## monoclinic Ba₂Bi₂O₂Se₃ in C2/m
PBEsol results
remark: doubtful
harmonic mean of the directional hole effective masses: 0.568 mₑ